Computed values

initially clean Al(110) surface with F at a coverage of 2.2 × 10¹⁴ cm⁻², recoil ejection of AlF from the surface, whole AlF group kicked along the outward surface normal, 7 Al–Al bonds to the surface, group's Al atom 1.67 Å below the topmost atom, 0.90 nm² cell, 0 K by PBEsol on r²SCAN geometries (remark: the same calculation in r2SCAN missed its lab check on differences between elements' cohesive energies) -> ΔE for removal of neutral AlF to infinity (all atoms frozen) 2.31 eV
α-cristobalite SiO₂(101) slab bearing 4.9 fluorine atoms per square nanometer, recoil ejection of SiF from the surface, kick 50° from the outward normal at a random open azimuth to the group SiF as a whole, which has 3 Si-O bonds to the surface and whose Si lies 1.45 Å below the highest atom, 1.63 nm² cell at 0 K by PBEsol on r²SCAN geometries (remark: not checked against measurements) -> ΔE for removal of neutral SiF to infinity (all atoms frozen) 16.26 eV
Si₀.₅Ge₀.₅(100)-(2×1) with one H per dimer atom and 4.9 F per nm² substituted for H, recoil ejection of Ge from the surface, kick along the outward normal to the Ge atom, which has 2 Ge-Si and 1 Ge-Ge bonds to the surface and lies 2.62 Å below the highest atom, 1.22 nm² cell at 0 K by HSE06 on r²SCAN geometries (remark: not checked against measurements) -> vertical dissociation energy for removing a neutral germanium atom at fixed geometry 5.71 eV
bare anatase TiO2(001), recoil ejection of O from the surface, O knocked outward at 0° to the surface normal, starting 0.92 Å below the highest atom, 3 O-Ti bonds to the substrate, 1.28 nm² supercell at 0 K by r2SCAN (remark: not checked against measurements) -> vertical dissociation energy for removing a neutral oxygen atom at fixed geometry 8.55 eV
(101̄0) surface of β-phase Si₃N₄, originally clean, then O-substituted (2 N replaced by 3 O, 3.0 per nm²), recoil ejection of SiO from the surface, SiO with its bridging ligands kicked collectively along the outward normal, 1 Si–N + 2 Si–O + 1 O–Si bonds to the surface, Si depth 1.04 Å below the top atom, cell area 1.32 nm², 0 K by PBEsol on r²SCAN geometries (remark: not checked against measurements) -> ΔE for removal of neutral SiO to infinity (all atoms frozen) 15.09 eV
amorphous HfO₂ with 6.7 OH per nm², then with OH replaced by F at 3.3 per nm², recoil ejection of F from the surface, F knocked outward at 0° to the surface normal, starting 1.93 Å below the highest atom, 2 F-Hf bonds to the substrate, 1.19 nm² supercell at 0 K by RPBE on r²SCAN geometries (remark: not checked against measurements; a learned potential made the glass) -> vertical dissociation energy for removing a neutral fluorine atom at fixed geometry 7.05 eV
initially bare MgO(100), then modified (O replaced by 2 Cl: 0.7 per nm²), recoil ejection of Cl from the surface, kick along the outward normal to the Cl atom, which has 2 Cl-Mg bonds to the surface and is outermost, 1.41 nm² cell at 0 K by PBEsol on r²SCAN geometries (remark: not checked against measurements) -> vertical dissociation energy for removing a neutral chlorine atom at fixed geometry 5.27 eV
fluorine-modified monolayer MoS₂ with 2.9 F per nm², recoil ejection of MoF3S from the surface, surface-normal impulse toward the vacuum on all of MoF₃S, linked to the slab by 1 Mo–S bond, its Mo located 1.57 Å below the uppermost atom, 1.40 nm² cell at 0 K by r²SCAN+rVV10 on r²SCAN geometries (remark: not checked against measurements) -> ΔE for removal of neutral MoF₃S to infinity (all atoms frozen) 2.37 eV
F-modified TiN(100) (N → 3 F, 8.4 per nm²), initially bare, recoil ejection of F from the surface, outermost F atom with 1 F-Ti bond to the surface, recoil along the outward surface normal, 0.71 nm² cell, 0 K by PBEsol on r²SCAN geometries (remark: not checked against measurements) -> vertical dissociation energy for removing a neutral fluorine atom at fixed geometry 6.75 eV
initially bare Si(100), with buckled dimers (p(2×2)), then modified (added H: 10.2 per nm²), recoil ejection of H from the surface, kick along the outward normal to the H atom, which has 1 H-Si bond to the surface and is outermost, 1.18 nm² cell at 0 K by RPBE on r²SCAN geometries (remark: the same calculation in r2SCAN missed its lab check on differences between elements' cohesive energies) -> vertical dissociation energy for removing a neutral hydrogen atom at fixed geometry 3.34 eV
rearranged form of bare β-Ga2O3(010), then modified (O replaced by 2 F: 0.7 per nm²), recoil ejection of GaF from the surface, outward-normal kick to the whole GaF group incl. shared ligands, 3 Ga-O and 1 F-Ga bonds to the surface, Ga 0.53 Å below the highest atom, 1.37 nm² cell, 0 K by r²SCAN+rVV10 on r²SCAN geometries (remark: not checked against measurements) -> ΔE for removal of neutral GaF to infinity (all atoms frozen) 9.30 eV
(100) germanium substrate, originally bare with buckled dimers in a p(2×2) pattern, that has taken up 6.3 × 10¹⁴ HCl/cm², recoil ejection of Cl from the surface, outermost Cl atom with 1 Cl-Ge bond to the surface, recoil along the outward surface normal, 1.28 nm² cell, 0 K by r²SCAN+rVV10 on r²SCAN geometries (remark: the same calculation in r2SCAN missed its lab check on differences between elements' cohesive energies) -> vertical dissociation energy for removing a neutral chlorine atom at fixed geometry 3.87 eV
clean amorphous InGaZnO₄ after addition of HCl at 6.0 nm⁻², recoil ejection of ZnCl from the surface, kick along the outward surface normal applied to ZnCl as a unit, 1 Zn-O and 2 Zn-Cl surface bonds, Zn 1.76 Å beneath the topmost atom, 1.16 nm² supercell, T = 0 K by r2SCAN (remark: not checked against measurements; a learned potential made the glass) -> ΔE for removal of neutral ZnCl to infinity (all atoms frozen) 6.23 eV
initially clean Ru(0001) surface with F at a coverage of 4.0 × 10¹⁴ cm⁻², recoil ejection of F from the surface, F knocked outward at 0° to the surface normal, starting 0.01 Å below the highest atom, 3 F-Ru bonds to the substrate, 0.76 nm² supercell at 0 K by RPBE on r²SCAN geometries (remark: the same calculation in r2SCAN missed its lab check on differences between elements' cohesive energies) -> vertical dissociation energy for removing a neutral fluorine atom at fixed geometry 3.80 eV
initially clean W(110) surface with H at a coverage of 21.2 × 10¹⁴ cm⁻², recoil ejection of H from the surface, 0.85 nm² slab at 0 K, outermost H launched along the outward normal, 2 bonds to substrate W by r²SCAN+rVV10 on r²SCAN geometries (remark: the same calculation in r2SCAN missed its lab check on differences between elements' cohesive energies) -> vertical dissociation energy for removing a neutral hydrogen atom at fixed geometry 2.92 eV
Cu(100), with half a layer of Cl in fourfold hollows (c(2×2)), recoil ejection of Cu from the surface, kick along the outward normal to Cu, 8 Cu-Cu and 2 Cu-Cl bonds to the surface, 1.66 Å below the highest atom, 1.01 nm² cell at 0 K by r²SCAN+rVV10 on r²SCAN geometries (remark: the same calculation in r2SCAN missed its lab check on differences between elements' cohesive energies) -> vertical dissociation energy for removing a neutral copper atom at fixed geometry 4.39 eV